Crystal, Symmetry, Case, Method, Result
Sr5(AsO4)3F, P63/m, carriers: electrons, HSE06, HSE06 electron effective mass along the lightest direction 0.45 m0; largest principal electron effective mass (HSE06) 0.48 m0; assured HSE06 electron DOS effective mass 0.45 m0; HSE06 conduction-band complexity factor 1; assured electron complexity factor (HSE06) 1; smallest HSE06 direct gap between the first and second conduction bands near the band edge 1.64 eV
Zn2Be4SeS5, Cm, carriers: electrons, HSE06, HSE06 electron effective mass along the lightest direction 0.38 m0; largest principal electron effective mass (HSE06) 0.39 m0; assured HSE06 electron DOS effective mass 0.45 m0; HSE06 conduction-band complexity factor 3.2; assured electron complexity factor (HSE06) 1.2; smallest HSE06 direct gap between the first and second conduction bands near the band edge 1.18 eV
rock salt MgSe, -, carriers: both, HSE06, HSE06 electron effective mass along the lightest direction 0.29 m0; largest principal electron effective mass (HSE06) 0.29 m0; assured HSE06 electron DOS effective mass 0.62 m0; HSE06 conduction-band complexity factor 3.1; assured electron complexity factor (HSE06) 3.1; smallest HSE06 direct gap between the first and second conduction bands near the band edge 2.1 eV
GaO4P, #14, carriers: electrons, HSE06, HSE06 electron effective mass along the lightest direction 0.55 m0; largest principal electron effective mass (HSE06) 0.59 m0; assured HSE06 electron DOS effective mass 0.56 m0; HSE06 conduction-band complexity factor 1; assured electron complexity factor (HSE06) 1; smallest HSE06 direct gap between the first and second conduction bands near the band edge 1.5 eV
Al4MgO7, #15, carriers: electrons, HSE06, "HSE06 electron effective mass along the lightest direction 0.41 m0; largest principal electron effective mass (HSE06) 0.42 m0; assured HSE06 electron DOS effective mass 0.41 m0; HSE06 conduction-band complexity factor 1; assured electron complexity factor (HSE06) 1; minimum vertical separation between the two lowest conduction bands near the CBM (HSE06, up to 5 eV) 3.23 eV"
O4SSr, #14, carriers: electrons, HSE06, HSE06 electron effective mass along the lightest direction 0.48 m0; largest principal electron effective mass (HSE06) 0.50 m0; assured HSE06 electron DOS effective mass 0.48 m0; HSE06 conduction-band complexity factor 1; assured electron complexity factor (HSE06) 1; smallest HSE06 direct gap between the first and second conduction bands near the band edge 1.17 eV
CdO4Sb2, #135, carriers: electrons, HSE06, HSE06 electron effective mass along the lightest direction 0.85 m0; largest principal electron effective mass (HSE06) 0.87 m0; assured HSE06 electron DOS effective mass 0.81 m0; HSE06 conduction-band complexity factor 0.9; assured electron complexity factor (HSE06) 0.9; smallest HSE06 direct gap between the first and second conduction bands near the band edge 0.27 eV
BaGeO5Si, #14, carriers: electrons, HSE06, HSE06 electron effective mass along the lightest direction 0.47 m0; largest principal electron effective mass (HSE06) 0.51 m0; assured HSE06 electron DOS effective mass 0.48 m0; HSE06 conduction-band complexity factor 1; assured electron complexity factor (HSE06) 1; smallest HSE06 direct gap between the first and second conduction bands near the band edge 0.70 eV